Calculated properties

the reaction Ru(MeCp)2(g) + 10/3 HCHO(g) → Ru(s) + 6 C2H2(g) + 10/3 CO(g) + 13/3 H2(g) / RPBE//rev-vdW-DF2 (remark: this method missed its lab check, putting depositions too far uphill) / ΔE_rxn (electronic) 14.06 eV / reaction free energy ΔG(T = 200 °C, p_i = 1 bar for each gas) 6.03 eV / reaction free energy ΔG(T = 300 °C, p_i = 1 bar for each gas) 4.63 eV / reaction free energy ΔG(T = 400 °C, p_i = 1 bar for each gas) 3.22 eV
reaction 2 Al(CH3)3(g) + MoO2I2(g) → Mo(s) + 2 AlI(g) + 2 CO(g) + H2(g) + 4 CH4(g) / r²SCAN+rVV10//rev-vdW-DF2 (remark: this method missed its lab check, putting depositions too far uphill) / ΔE_rxn (electronic) 3.90 eV / reaction free energy ΔG(T = 200 °C, p_i = 1 bar for each gas) 0.30 eV / reaction free energy ΔG(T = 300 °C, p_i = 1 bar for each gas) -0.39 eV / reaction free energy ΔG(T = 400 °C, p_i = 1 bar for each gas) -1.07 eV